Q: What does r²SCAN give for Mg2Ag5In2 (Amm2)?
A: The ΔHf is -0.09 eV per atom.

Task: estimate the r²SCAN result for Y3PbC (Pm-3m).
Answer: incompressibility 83 GPa

Task: estimate the r²SCAN result for Am2Ge (P-62m).
Answer: μ0M 2.00 T and spin polarization at the Fermi level 98 %

Task: estimate the r²SCAN result for Y3ScAu4 (P4/mmm).
Answer: Im ε_inter at ħω = 0.5 eV 66, Im ε_inter at ħω = 0.75 eV 49, Im ε_inter at ħω = 1 eV 24, Im ε_inter at ħω = 1.25 eV 9.8, Im ε_inter at ħω = 1.5 eV 6.5 and Im ε_inter at ħω = 2 eV 5.8

Q: What does r²SCAN give for ScRh2Sb (I4/mmm)?
A: The product of resistivity and electron mean free path along the least favourable axis is 44.9 ×10⁻¹⁶ Ω m².

Q: What does r²SCAN give for CaCo6Ga6 (Immm)?
A: The product of resistivity and electron mean free path along the least favourable axis is 21.8 ×10⁻¹⁶ Ω m² and the transport spin polarization Pt is 19 %.

Task: estimate the r2SCAN shifted to the HSE06 gap result for Na5Al3F14 (P4/mnc).
Answer: photon energy at which the direct absorption coefficient reaches 1 μm⁻¹ 9.62 eV, calculated onset energy in excess of the band gap Eg 0.44 eV, photon energy at which the direct absorption coefficient reaches 10 μm⁻¹ 10.16 eV, direct absorption coefficient at 589 nm 0.00 per μm and ideal solar cell efficiency for a 0.5 μm thick absorber with direct absorption only 0.0 %

Q: What does r²SCAN give for LuAg2 (I4/mmm)?
A: The average interband dielectric loss factor ε″ over the 800–2500 nm band is 14.